DFT results

compound; symmetry; case; theory; remark; result; experimental value
MgCdSSe; No. 160; uniaxially strained by -2.4% along [0001]; PET-OMat-S (machine-learned potential); -; wavenumber of the lowest-lying optical phonon at the Brillouin zone centre (negative if imaginary) 46.73 1/cm; -
InCuGa2O4; P-6m2; -; r²SCAN; -; wavenumber of the lowest-lying optical phonon at the Brillouin zone centre (negative if imaginary) 53.82 1/cm; -
Cd2AsI; P3m1; -; PBE; -; wavenumber of the lowest-lying optical phonon at the Brillouin zone centre (negative if imaginary) 30.69 1/cm; -
InGa2AlO6; No. 146; (0001) biaxial strain, ε = +1.2%; PBEsol; -; "wavenumber of the lowest-lying optical phonon at the Brillouin zone centre (negative if imaginary) 147.1 1/cm; average ε∞ 4.333; zero-frequency electronic refractive index (directional average) 2.082; linear birefringence (e-ray index minus o-ray index) -0.038"; -
WAs2; P6222; -; PBEsol; -; wavenumber of the lowest-lying optical phonon at the Brillouin zone centre (negative if imaginary) -85.56 1/cm; -
Hf2Ag; No. 139; (001) biaxial strain, ε = +1.5%; AM05; -; wavenumber of the lowest-lying optical phonon at the Brillouin zone centre (negative if imaginary) 114.4 1/cm; -
half-Heusler HfCoBi; -; -; LDA; -; wavenumber of the lowest-lying optical phonon at the Brillouin zone centre (negative if imaginary) 154.8 1/cm; -
As; -; atomically thin sheet; PBEsol; -; wavenumber of the lowest-lying optical phonon at the Brillouin zone centre (negative if imaginary) 244.1 1/cm; -
MoCoNi; No. 156; -; EAM (force field); -; wavenumber of the lowest-lying optical phonon at the Brillouin zone centre (negative if imaginary) 71.87 1/cm; -
ZrTiS2Se2; P3m1; -1.5% biaxial strain in the (0001) plane; PBE+D3(BJ); -; wavenumber of the lowest-lying optical phonon at the Brillouin zone centre (negative if imaginary) 35.91 1/cm; -
Ag2Cu2OS; No. 35; -; SevenNet-l3i5 (machine-learned potential); doubtful: it relaxed to a cell whose proportions differ from the given one's by over 8%; wavenumber of the lowest-lying optical phonon at the Brillouin zone centre (negative if imaginary) 36.83 1/cm; -
CoPd3Ge2Si2; No. 6; -; MACE-MPA-0 (machine-learned potential); -; wavenumber of the lowest-lying optical phonon at the Brillouin zone centre (negative if imaginary) 82.79 1/cm; -
ordered Cd0.5Zn0.5O; No. 156; under biaxial strain of +1.5% in the (0001) plane, other dimensions fixed; MACE-MPA-0 (machine-learned potential); -; wavenumber of the lowest-lying optical phonon at the Brillouin zone centre (negative if imaginary) 71.43 1/cm; -
L12 Fe3Pt; -; (001) biaxial strain, ε = +1%; PBE; -; wavenumber of the lowest-lying optical phonon at the Brillouin zone centre (negative if imaginary) 125.4 1/cm; -
wurtzite BeO; No. 186; uniaxially strained by +1.6% along [0001]; PBEsol; -; "wavenumber of the lowest-lying optical phonon at the Brillouin zone centre (negative if imaginary) 319.2 1/cm; average ε∞ 3.130"; unstrained BeO (wurtzite, P63mc): electronic permittivity 2.95
MgZn3O4; Cm; -; rigid-ion Morse (force field); -; wavenumber of the lowest-lying optical phonon at the Brillouin zone centre (negative if imaginary) 116.5 1/cm; -
TiNbRu4NiAl3; No. 38; -; PET-OMat-S (machine-learned potential); -; wavenumber of the lowest-lying optical phonon at the Brillouin zone centre (negative if imaginary) 89.20 1/cm; -
La6AlPb; No. 123; -; PBE; -; wavenumber of the lowest-lying optical phonon at the Brillouin zone centre (negative if imaginary) 54.04 1/cm; -
LaAl2GaO6; No. 146; -; MACE-MPA-0 (machine-learned potential); -; wavenumber of the lowest-lying optical phonon at the Brillouin zone centre (negative if imaginary) 112.4 1/cm; -
BaSrTi2O6; No. 25; -; PBEsol; -; "wavenumber of the lowest-lying optical phonon at the Brillouin zone centre (negative if imaginary) -68.39 1/cm; average ε∞ 6.286; zero-frequency electronic refractive index (directional average) 2.507"; Ba0.5Sr0.5TiO3 (alloy, Pm-3m): electronic permittivity 5.37 (298 K, square of refractive index, film deposited at 0% OMR, refractive index squared), refractive index 2.45 (film, at 470 nm, 298 K)
ordered GaSe0.5S0.5; No. 186; (0001) biaxial strain, ε = +1.5%; PBE+D3(BJ); -; wavenumber of the lowest-lying optical phonon at the Brillouin zone centre (negative if imaginary) 23.23 1/cm; -
SnSb2Te4; -; atomically thin sheet, -1.2% equibiaxial in-plane strain; PET-OMAD-S (machine-learned potential); -; wavenumber of the lowest-lying optical phonon at the Brillouin zone centre (negative if imaginary) 30.42 1/cm; -
Al3PAsSb; No. 156; -; PBE; -; wavenumber of the lowest-lying optical phonon at the Brillouin zone centre (negative if imaginary) 55.43 1/cm; -
ordered Ge0.125Si0.875; No. 25; 4 GPa; LDA; -; wavenumber of the lowest-lying optical phonon at the Brillouin zone centre (negative if imaginary) 102.0 1/cm; -
MgSn3O4; No. 99; -; rev-vdW-DF2; -; wavenumber of the lowest-lying optical phonon at the Brillouin zone centre (negative if imaginary) 34.55 1/cm; -
Fe9PtSn2; No. 65; -; MACE-MPA-0 (machine-learned potential); -; wavenumber of the lowest-lying optical phonon at the Brillouin zone centre (negative if imaginary) 54.88 1/cm; -
AlGaB2N4; Amm2; +1% uniaxial strain along [001]; PBEsol; -; "wavenumber of the lowest-lying optical phonon at the Brillouin zone centre (negative if imaginary) 194.4 1/cm; average ε∞ 5.187; zero-frequency electronic refractive index (directional average) 2.277"; -
ordered Si0.5Ge0.25Sn0.25; No. 115; (110) biaxial strain, ε = -0.5%; GFN1-xTB (tight binding); -; wavenumber of the lowest-lying optical phonon at the Brillouin zone centre (negative if imaginary) 34.66 1/cm; -
Hf3SiO8; No. 12; -; PBE; -; "wavenumber of the lowest-lying optical phonon at the Brillouin zone centre (negative if imaginary) 59.52 1/cm; average ε∞ 4.546; zero-frequency electronic refractive index (directional average) 2.132"; -
MgSnN2; No. 156; 16 GPa; RPBE; -; wavenumber of the lowest-lying optical phonon at the Brillouin zone centre (negative if imaginary) 108.9 1/cm; -
tetradymite-type Sb2SeTe2; -; -; PBE+D3(BJ); -; wavenumber of the lowest-lying optical phonon at the Brillouin zone centre (negative if imaginary) 49.38 1/cm; -
TeCr3O8; No. 6; -; PET-OMat-S (machine-learned potential); -; wavenumber of the lowest-lying optical phonon at the Brillouin zone centre (negative if imaginary) -60.02 1/cm; -